gaseous HiPr-fmd, name: N,N'-diisopropylformamidine by CCSD(T)//ωB97X-D3(BJ) → ionization energy without geometry relaxation 8.28 eV, adiabatic ionization energy 7.96 eV
α-cristobalite SiO2(101) slab bearing 4.9 single silanols (≡Si-OH) per square nanometer of surface, band of the Si-O stretch of OH bonded to Si (mixed with the bend of OH bonded to Si; motion of the slab's own bonds; 5 modes per cell) at the reacting site before the step O-H* + BCl3 → O-BCl2* + HCl, 1.6 nm² per periodic cell by rev-vdW-DF2 → mean bond distance of the stretching bonds 1.644 Å
theta-phase CuAl2, (112)[1-10] symmetric tilt GB, S on Cu site, solute swapped for a Cu atom 1.5 Å from the plane of the boundary, one per 0.83 nm² of boundary area by r2SCAN meta-GGA (remark: not checked against measurements; the solute relaxes over 1 Å off that site) → segregation energy from its most stable form, off the lattice sites beside an empty Cu site, in bulk CuAl2 (negative if bound) -0.58 eV
1L-TaOCl2 in the NbOI2-type phase, relaxed from a polar initial structure by DFT-LDA (remark: not checked against measurements; it has no polar well) → VBM energy with the top-side vacuum level set to zero -5.764 eV, energy of the conduction band bottom with the top-side vacuum level set to zero -5.026 eV
N on C's site near the interface of nitrided SiO2 on the polar faces of 4H-SiC, 1.4 Å into the 4H-SiC from interface 1, the Si face, (0001), of 4H-SiC against nitrided SiO2 by r2SCAN meta-GGA (remark: one site in one model; one charge is only metastable; the same calculation in HSE06 missed its lab check) → (+1/0) charge transition level above the VBM of 4H-SiC 2.87 eV, (+1/-1) charge transition level above the VBM of 4H-SiC 2.66 eV
Pd solute at the (11-21)[1-100] symmetrical tilt grain boundary in hcp Ru, 1 solute atom per 0.84 nm² by DFT (PBEsol) (remark: only its sign in r2SCAN was checked against measurements) → free-surface minus interface segregation energy per solute atom (Rice-Wang, negative = embrittling), with the most stable site on either fracture surface -1.10 eV
gas-phase dissociation GaMe2(iPr-amd)⁻ → GaMe(iPr-amd)⁻ + CH3, iPr-amd: N,N'-diisopropylacetamidinato by ωB97M-V//ωB97X-D3(BJ) (remark: not checked against measurements; the ion is at best metastable; a dipole-bound anion wouldn't show in this basis) → energy change on dissociation at 0 K 1.60 eV
aqueous conversion of [Fe(C6H9N3O2)(OH)(H2O)3]²⁺ (octahedral, sextet, ligand bound by 1 carboxyl O and 1 ring N, protonated at amine N and ring N) to [Fe(C6H10N3O2)(OH)2(H2O)3]²⁺ (octahedral, sextet, ligand bound by 1 carboxyl O, protonated at amine N and ring N ×2), balanced by liquid water; ligand, in any protonation state: L-histidinate by LC-ωPBE-D3(BJ)/SMD//B3LYP-D4 with no outer waters (remark: not checked against measurements) → change in standard Gibbs free energy at 25 °C 6.2 kJ/mol
Ge4SeS3 (P-1), Cu at the Ge position, ordered alloy, host site 2i (neighbors: 2 × S, 1 × Se, ⟨d⟩ = 2.48 Å) by HSE06 hybrid DFT (remark: a charge may not be stable; this method missed its lab check) → lowest stable charge state -3 e
C-type Y2O3, pair made of Zr at the Y position and an Y vacancy defect, charge -1, spin 1/2, on the Y site with 6 O at a mean 2.28 Å and the Y site with 6 O at a mean 2.28 Å, about C1 symmetry, nucleus: Y with 6 O at 2.23 to 2.32 Å, 2.3 Å from the atom with the most spin by HSE06 hybrid DFT (remark: this charge is never the stable one) → integrated spin magnetization in the atom's Voronoi volume -0.006 electrons, integrated s spin density inside the atomic PAW sphere -0.001 electrons, local p-channel spin population (PAW-sphere projection) -0.004 electrons, d-projected spin magnetization within the atom's PAW sphere -0.008 electrons, f-orbital spin population in the atom's PAW sphere 0.001 electrons
m-HfO2, pair made of Al at the Hf position and Al at the Hf position, M_tot = 1 μ_B at q = -1, M_tot = 0 μ_B at q = -2, metastable state at q = -1 by DD-r²SCAN (remark: one charge is never the lowest (negative U); such values missed their lab check) → accepting-mode phonon energy ħΩ for charge state -1, along the -1/-2 configuration coordinate 31 meV, relaxation energy in charge state -2, from the equilibrium geometry of charge state -1 1.51 eV, HR factor, q = -2, starting at the q = -1 geometry 38, accepting-mode phonon energy ħΩ for charge state -2, along the -1/-2 configuration coordinate 35 meV, full width at half maximum of the emission band at 0 K for electron capture at charge -1 0.63 eV
non-crystalline Ga-Zn oxide of metal composition Ga:Zn = 1:1, O atom (bonded to 2 Ga and 1 Zn; 2.91 Å from the defect) at an O vacancy (charge +2; the missing O was bonded to 3 Ga; nearest metals Ga at 1.8 Å, Ga at 2.2 Å, Ga at 2.5 Å, Zn at 2.9 Å and Zn at 3.8 Å) by r2SCAN meta-GGA (remark: not checked against measurements; a learned potential made the glass; includes a lasting rearrangement of the glass; without the cell's charged background, about 0.2 eV higher per unit of positive charge; with the core hole its sign may differ) → initial-state O 1s core-level binding energy shift relative to the O average in the defect-free film 0.15 eV, O 1s binding energy shift in the initial-state approximation, relative to the same atom without the defect 0.06 eV